DFT results

Q: What does HSE06 give for magnesium indium sulfide (I-42m) (lattice fixed to that of MgIn$_{2}$Se$_{4}$)?
A: The calculated lowest direct band-gap energy E$_{dir}$ is 2.457 eV.

Task: estimate the r2SCAN-L result for Al$_{2}$In$_{2}$PSb$_{2}$As (C2) (lattice fixed to that of Ga$_{2}$Al$_{2}$PSb$_{2}$As).
Answer: calculated lowest direct band-gap energy E$_{dir}$ 1.565 eV

Task: estimate the HSE06 result for rhenium nitride tetrachloride (I4).
Answer: calculated lowest direct band-gap energy E$_{dir}$ 2.090 eV

Q: What does HSE06 give for GaScN$_{2}$ (P2/m)?
A: The calculated lowest direct band-gap energy E$_{dir}$ is 2.453 eV.